{"compound": "CdAu4As2", "space_group": "R-3m, No. 166", "method": "LDA", "mean atomic volume [Å^3/atom]": 17.7}